orthorhombic SrCd2 intermetallic (space group Imma), relaxed using the r2SCAN functional, a the shortest axis and c the longest by PBEsol + Boltzmann transport with a constant mean free path (remark: the same calculation in r2SCAN missed its lab check) → weak-field ordinary Hall coefficient at 295 K with the magnetic field along the a axis -1.55 ×10⁻¹⁰ m³/C, ordinary low-field Hall coefficient RH for B ∥ b at 295 K (negative for electrons) 2.61 ×10⁻¹⁰ m³/C, ordinary Hall resistivity per unit field ρH/B at 295 K for weak B along c (negative for electron-like conduction) 0.895 ×10⁻¹⁰ m³/C, low-field ordinary Hall constant at 295 K, averaged over field directions (positive if hole-like) 0.652 ×10⁻¹⁰ m³/C
NaCl-type scandium monoarsenide, r²SCAN geometry by LAK + Boltzmann transport with a constant mean free path (remark: the same calculation in r2SCAN missed its lab check; the mean Hall coefficient's sign depends on the scattering that is assumed) → ordinary Hall coefficient for ωcτ ≪ 1 at 295 K (RH < 0 for electrons) -6.96 ×10⁻¹⁰ m³/C
YIrGe2 (space group Immm), r2SCAN structure, axes a < b < c by PBEsol + Boltzmann transport with a constant relaxation time (remark: the same calculation in r2SCAN missed its lab check on Hall coefficients for a constant mean free path; so anisotropic that a polycrystal's value can lie far from the mean) → weak-field ordinary Hall coefficient at 295 K with the magnetic field along the a axis -20.4 ×10⁻¹⁰ m³/C, ordinary low-field Hall coefficient RH for B ∥ b at 295 K (negative for electrons) 5.11 ×10⁻¹⁰ m³/C, ordinary Hall resistivity per unit field ρH/B at 295 K for weak B along c (negative for electron-like conduction) 2.48 ×10⁻¹⁰ m³/C, low-field ordinary Hall constant at 295 K, averaged over field directions (positive if hole-like) -4.26 ×10⁻¹⁰ m³/C
cubic palladium thallium hydride (Pd3TlH) (space group Pm-3m), r²SCAN geometry by r2SCAN with spin–orbit coupling + Boltzmann transport with a constant mean free path (remark: the same calculation in r2SCAN missed its lab check; the mean Hall coefficient's sign depends on the scattering that is assumed) → ordinary Hall coefficient for ωcτ ≪ 1 at 295 K (RH < 0 for electrons) 3.27 ×10⁻¹⁰ m³/C
tetragonal BaNiSn3 intermetallic (space group I4mm), r²SCAN geometry by PBEsol + Boltzmann transport with a constant mean free path (remark: the same calculation in r2SCAN missed its lab check) → weak-field ordinary Hall coefficient at 295 K with the magnetic field along the a axis 1.24 ×10⁻¹⁰ m³/C, ordinary Hall resistivity per unit field ρH/B at 295 K for weak B along c (negative for electron-like conduction) 3.32 ×10⁻¹⁰ m³/C, low-field ordinary Hall constant at 295 K, averaged over field directions (positive if hole-like) 1.93 ×10⁻¹⁰ m³/C
cubic LiRuIn2 intermetallic (space group Fm-3m), r²SCAN geometry by r2SCAN + Boltzmann transport with a constant relaxation time (remark: this method missed its lab check on Hall coefficients for a constant mean free path; the mean Hall coefficient's sign depends on the scattering that is assumed) → ordinary Hall coefficient for ωcτ ≪ 1 at 295 K (RH < 0 for electrons) 0.714 ×10⁻¹⁰ m³/C
tetragonal NbGa3 intermetallic (space group I4/mmm), r²SCAN geometry by PBEsol + Boltzmann transport with a constant relaxation time (remark: the same calculation in r2SCAN missed its lab check on Hall coefficients for a constant mean free path) → weak-field ordinary Hall coefficient at 295 K with the magnetic field along the a axis -22.5 ×10⁻¹⁰ m³/C, ordinary Hall resistivity per unit field ρH/B at 295 K for weak B along c (negative for electron-like conduction) 37.3 ×10⁻¹⁰ m³/C, low-field ordinary Hall constant at 295 K, averaged over field directions (positive if hole-like) -2.56 ×10⁻¹⁰ m³/C
CaPtAs (space group I41md), r2SCAN structure by r2SCAN + Boltzmann transport with a constant relaxation time (remark: this method missed its lab check on Hall coefficients for a constant mean free path; a component's sign depends on the scattering that is assumed; so anisotropic that a polycrystal's value can lie far from the mean) → weak-field ordinary Hall coefficient at 295 K with the magnetic field along the a axis 5.24 ×10⁻¹⁰ m³/C, ordinary Hall resistivity per unit field ρH/B at 295 K for weak B along c (negative for electron-like conduction) -0.394 ×10⁻¹⁰ m³/C, low-field ordinary Hall constant at 295 K, averaged over field directions (positive if hole-like) 3.36 ×10⁻¹⁰ m³/C
hexagonal lutetium platinum boride (LuPt2B) (space group P6222), r²SCAN geometry by PBEsol + Boltzmann transport with a constant relaxation time (remark: the same calculation in r2SCAN missed its lab check on Hall coefficients for a constant mean free path; the mean Hall coefficient's sign depends on the scattering that is assumed) → weak-field ordinary Hall coefficient at 295 K with the magnetic field along the a axis -6.81 ×10⁻¹⁰ m³/C, ordinary Hall resistivity per unit field ρH/B at 295 K for weak B along c (negative for electron-like conduction) 5.75 ×10⁻¹⁰ m³/C, low-field ordinary Hall constant at 295 K, averaged over field directions (positive if hole-like) -2.63 ×10⁻¹⁰ m³/C
tetragonal lanthanum ruthenium germanide (LaRuGe) (space group P4/nmm), r²SCAN geometry by LAK + Boltzmann transport with a constant mean free path (remark: the same calculation in r2SCAN missed its lab check; a component's sign depends on the scattering that is assumed) → weak-field ordinary Hall coefficient at 295 K with the magnetic field along the a axis 0.889 ×10⁻¹⁰ m³/C, ordinary Hall resistivity per unit field ρH/B at 295 K for weak B along c (negative for electron-like conduction) 3.53 ×10⁻¹⁰ m³/C, low-field ordinary Hall constant at 295 K, averaged over field directions (positive if hole-like) 1.77 ×10⁻¹⁰ m³/C
L10 TiIr, r²SCAN geometry by r2SCAN + Boltzmann transport with a constant mean free path (remark: this method missed its lab check; the lattice has imaginary phonons at 295 K in one or more functionals; the mean Hall coefficient's sign depends on the scattering that is assumed; the bands' parts of the mean Hall coefficient nearly cancel, so unequal scattering could change even its sign) → weak-field ordinary Hall coefficient at 295 K with the magnetic field along the a axis 0.167 ×10⁻¹⁰ m³/C, ordinary Hall resistivity per unit field ρH/B at 295 K for weak B along c (negative for electron-like conduction) -1.08 ×10⁻¹⁰ m³/C, low-field ordinary Hall constant at 295 K, averaged over field directions (positive if hole-like) -0.251 ×10⁻¹⁰ m³/C
orthorhombic RhGa3 intermetallic (space group Cmcm), at the r2SCAN equilibrium geometry, lattice constants ordered a < c < b by r2SCAN + Boltzmann transport with a constant relaxation time (remark: this method missed its lab check on Hall coefficients for a constant mean free path) → weak-field ordinary Hall coefficient at 295 K with the magnetic field along the a axis 5.45 ×10⁻¹⁰ m³/C, ordinary low-field Hall coefficient RH for B ∥ b at 295 K (negative for electrons) 3.23 ×10⁻¹⁰ m³/C, ordinary Hall resistivity per unit field ρH/B at 295 K for weak B along c (negative for electron-like conduction) 2.21 ×10⁻¹⁰ m³/C, low-field ordinary Hall constant at 295 K, averaged over field directions (positive if hole-like) 3.63 ×10⁻¹⁰ m³/C